Simulation summary

Q: What does LDA give for Sc$_3$InN$_4$ in C2/m (ε$_{biax}$ = -0.5% in the (001) plane)?
A: The calculated minimum direct band gap is 1.387 eV.

Q: What does r2SCAN give for L12 Fe3Pd in Pm-3m?
A: The average DOS within approximately ±0.2 eV of the Fermi level is 0.973 states/eV per atom, the mean carrier speed at the Fermi energy is 3.165 10⁵ m/s, the degree of spin polarisation around E$_F$ is -74.28 % and the largest single-site spin moment (m$_{max}$) is 3.029 μB.